| crystal | system | functional | Ta–B nearest-neighbour bond length for charge +2 [Å] | off-center displacement of Ta (charge state +2) [Å] | Ta–B nearest-neighbour bond length for charge +1 [Å] | off-center displacement of Ta (charge state +1) [Å] | Ta–B nearest-neighbour bond length for charge 0 [Å] | off-center displacement of Ta (charge state 0) [Å] |
|---|---|---|---|---|---|---|---|---|
| c-boron arsenide | Ta replacing B | DD-RSH-CAM | 2.17 | 1.97 | 2.16 | 2.01 | 2.12 | 2.04 |